DFT results

We ran r2SCAN with semicore states on a Zn atom (bonded to 4 O at 1.88 to 2.01 Å) in amorphous indium gallium zinc oxide with an atomic ratio of In:Ga:Zn = 3:2:1 (melt-quench model no. 3, without defects) (remark: such values missed their lab check; a learned potential made the glass) and found that its ⁶⁷Zn NQCC (C_Q) is -23.6 MHz.
We ran PBEsol ΔSCF on HSE06 geometries on an O atom (bonded to 3 Al at 1.77 to 1.88 Å; 4.1 Å from the defect's centre; 3.7 Å into the amorphous Al2O3 from the interface) at an O vacancy with added 2 F (charge 0; 2.4 Å into the amorphous Al2O3 from the interface) in a stack of bilayer of a-Al2O3 on top of a-InGaZnO4 (remark: atoms' shifts narrowly missed their lab check; one small model of the interface) and found that its oxygen 1s binding energy minus its average over the interior of the amorphous Al2O3 lacking the defect is 0.50 eV, its ΔE_init(O 1s) relative to the mean binding energy inside defect-free a-Al2O3 is 0.46 eV and its final-state contribution to the O 1s core-level shift relative to the mean line inside defect-free amorphous Al2O3 is 0.04 eV.
We ran HSE06 on r2SCAN+rVV10 geometries on a free-standing (110) film of 6 cation layers cut from tetragonal (P42/nmc) Hf0.5Zr0.5O2 (indexed on a 3.6 × 3.6 × 5.2 Å cell, Hf and Zr in alternate planes, with 1 × (3 O replaced by 2 N) on each face per 26 Å² cell) (remark: not checked against measurements; the bare film is only metastable; it may have no barrier to the lower form; only metastable) and found that its ΔE_rxn for the bare film reacting with NH3 to release H2O, per 3 O exchanged for 2 N (negative = exothermic) is 4.634 eV and its ionization potential change ΔI compared with the bare slab (bulk valence band top to vacuum level, both faces averaged) is -0.65 eV.
We ran r2SCAN on vacancy-assisted Co migration in PtAl2 (#225) (substitutional on the Al site, paired with V_Al) and found that its Q_Bader(Co), lowest-energy state is -0.44 e, its m_Co, lowest-energy state is 1.30 Bohr magnetons, its defect-induced volume change upon relaxation, lowest-energy state is -13.2 Å³, its nearest cobalt-aluminum separation in the lowest-energy state is 2.52 angstrom and its nearest cobalt-platinum separation in the lowest-energy state is 2.90 angstrom.
We ran r2SCAN on In replacing P near the interface of Al2O3 on In-terminated InP(001) (1.1 Å into the InP from interface 2, the lower cation-terminated (001) face of InP against Al2O3, at a site bonded to 4 In) (remark: one site in one model; shallow levels aren't counted; includes a wider rearrangement of the stack) and found that its thermodynamically stable charge state for E_F at the InP valence band maximum is 4 e and its stable charge state at the CBM of InP is 0.00 e.
We ran r2SCAN+rVV10//rev-vdW-DF2 on CHCHCCH* → C2H2* + CHC* on Ir(100) (remark: not checked against measurements) and found that its ΔE of reaction with adsorbates at infinite separation is -0.34 eV.
When the reaction Ni(CH2CHCH2)(Cp)* → Ni(CH2CHCH)(Cp)* + H* on Si-terminated NiSi2(111) precovered with 2.6 N(CH3)2 per nm² (1.15 nm² cell) is calculated with r2SCAN+rVV10//rev-vdW-DF2 (remark: the same calculation in rev-vdW-DF2 missed its lab check on clean surfaces' barriers), the reaction barrier measured from the adsorbed reactant is 1.46 eV and the apparent activation energy relative to the gas-phase reactant is 0.01 eV.
We ran r2SCAN ΔSCF on r2SCAN+rVV10 geometries on a Mo atom (bonded to 3 C, and to O and 3 Ru of the surface) of intact adsorbed Mo(C6H6)2 on Ru(0001)-(2×2) with 0.25 ML of O in hcp sites (surface concentration Γ = 0.99 nm⁻²) (remark: its lab check passed, but had no case like this; partly dissociated, with a bond stretched by over 18%; its calibration, in a metal, may not carry over; at best metastable, as a reacted form is lower; a bond of the surface opens; less sure for a transition metal in a compound) and found that its Mo 3d5/2 BE (vs. E_F, one-point calibration to experiment) is 228.08 eV.
We ran HSE06 on Mn replacing Si (MnSi) in zinc blende SiGe (#216) (an ordered alloy, charge +1, spin 1, about Td symmetry, nucleus: Mn with 4 Ge at 2.51 Å, part of the defect and with the most spin) (remark: may be spin-contaminated) and found that its atomic spin population (Voronoi partitioning) is 4.193 electrons, its N_s↑ − N_s↓ in the atom's PAW sphere is 0.044 electrons, its p-orbital spin population in the atom's PAW sphere is -0.025 electrons and its integrated d spin density inside the atomic PAW sphere is 3.995 electrons.
When an O atom (bonded to 1 H at 1.04 Å and 2 Si at 1.74 to 1.79 Å; bonded to the added H; 0.4 Å into the amorphous SiO2 from the interface) at interstitial H (charge +1; 1.3 Å into the amorphous SiO2 from the interface) in a stack of SiO2/4H-SiC(1-100) stack is calculated with HSE06 ΔSCF (remark: atoms' shifts narrowly missed their lab check; one small model of the interface), the oxygen 1s binding energy minus its average over the interior of the amorphous SiO2 lacking the defect is 2.23 eV.
We ran rev-vdW-DF2 on gaseous OsC8H7O2 in the saturated vapor over solid Os2(C5H4Me)2(CO)4 (hypothetical molecular crystal, P21/c, primitive cell containing 2 f.u., structure prototype: the Ru analog) (remark: this method missed its lab check on differences between like compounds; melting and decomposition are ignored; this method overstates metal-organics' vapor pressures, on average over tenfold; this functional's sublimation energies depend on the pseudopotentials) and found that its y_i at T_sat(1 Torr) is 1.9e-07.
We ran r2SCAN on an In atom (neighbours O at 2.05, 2.12 and 2.15 Å; nearest metal Zn at 3.04 Å; 3.51 Å from the defect) with the most spin in its sphere at an O vacancy holding one H (charge 0; as H on metal; the missing O was bonded to 1 Ga and 2 Zn; nearest metals Ga at 1.7 Å, Zn at 2.8 Å, Zn at 2.8 Å, In at 3.0 Å and In at 3.6 Å) in amorphous InGaZnO4 of low density (4.75 g/cm³) (remark: not checked against measurements; a learned potential made the glass; this method's Ga and In couplings were 30 to 70% too small in two measured radicals; the isotropic part lacks core polarization; this form is never the stable one in HSE06) and found that its ¹¹⁵In Fermi contact hyperfine coupling is 6874 MHz, its principal hyperfine parameter A_ii of ¹¹⁵In (smallest in magnitude) is 6763 MHz, its principal value of A(¹¹⁵In) with the second-largest magnitude is 6766 MHz and its largest-magnitude eigenvalue of the In-115 hyperfine matrix is 7092 MHz.